DFT results

Q: What does ωB97M-V//ωB97X-D3(BJ) give for the gas-phase ligand exchange PtH2(CH3)Cp + AlH3 → PtH3Cp + AlH2(CH3)?
A: The κ_Eckart (highest TS, 100 °C) is 1.1, the κ_Eckart (highest TS, 200 °C) is 1.1, the κ_Eckart (highest TS, 300 °C) is 1 and the κ_Eckart (highest TS, 400 °C) is 1.

Q: What does ωB97M-V//ωB97X-D3(BJ) give for the gas-phase protolysis NbBr5 + CH3CH(CH3)OH → Nb(CH3CH(CH3)O)Br4 + HBr?
A: The κ_Eckart (highest TS, 100 °C) is 1, the κ_Eckart (highest TS, 200 °C) is 1, the κ_Eckart (highest TS, 300 °C) is 1 and the κ_Eckart (highest TS, 400 °C) is 1.

Task: estimate the ωB97M-V//ωB97X-D3(BJ) result for the gas-phase ligand exchange Ru(Me-amd)2(CO)2 + AlCl3 → Ru(Me-amd)Cl(CO)2 + Al(Me-amd)Cl2 (Me-amd: N,N'-dimethylacetamidinate).
Answer: κ_Eckart (highest TS, 100 °C) 1, κ_Eckart (highest TS, 200 °C) 1, κ_Eckart (highest TS, 300 °C) 1 and κ_Eckart (highest TS, 400 °C) 1

Task: estimate the ωB97M-V//ωB97X-D3(BJ) result for the gas-phase formation of MoO2ClI and TiCl3I from MoO2I2 and TiCl4 via ligand exchange.
Answer: κ_Eckart (highest TS, 100 °C) 1, κ_Eckart (highest TS, 200 °C) 1, κ_Eckart (highest TS, 300 °C) 1 and κ_Eckart (highest TS, 400 °C) 1

Task: estimate the ωB97M-V//ωB97X-D3(BJ) result for the gas-phase proton-transfer reaction WOCl4 + CH3SH → WO(CH3S)Cl3 + HCl.
Answer: κ_Eckart (highest TS, 100 °C) 1.3, κ_Eckart (highest TS, 200 °C) 1.2, κ_Eckart (highest TS, 300 °C) 1.1 and κ_Eckart (highest TS, 400 °C) 1.1

Task: estimate the ωB97M-V//ωB97X-D3(BJ) result for the gas-phase oxidative addition CuCp + CH3OH → CuH(CH3O)Cp.
Answer: κ_Eckart (highest TS, 100 °C) 1.4, κ_Eckart (highest TS, 200 °C) 1.2, κ_Eckart (highest TS, 300 °C) 1.1 and κ_Eckart (highest TS, 400 °C) 1.1

Task: estimate the ωB97M-V//ωB97X-D3(BJ) result for the gas-phase reaction Ru(cyclo[CHCHCHCHN])(EtCp) + Si(NH2)4 → Ru(cyclo[CHCHCHCHN])(NHSi(NH2)3) + EtCpH (second reactant: a molecular model of an amino group; surface modeled: silicon nitride; EtCpH: 1-ethylcyclopentadiene) (remark: another of the model's groups binds in the highest saddle, which may lie too low).
Answer: κ_Eckart (highest TS, 100 °C) 1, κ_Eckart (highest TS, 200 °C) 1, κ_Eckart (highest TS, 300 °C) 1 and κ_Eckart (highest TS, 400 °C) 1

Task: estimate the ωB97M-V//ωB97X-D3(BJ) result for the gas-phase ligand exchange Ta(N(CH3)2)5 + SiH2Cl2 → Ta(N(CH3)2)4Cl + SiH2ClN(CH3)2.
Answer: κ_Eckart (highest TS, 100 °C) 1, κ_Eckart (highest TS, 200 °C) 1, κ_Eckart (highest TS, 300 °C) 1 and κ_Eckart (highest TS, 400 °C) 1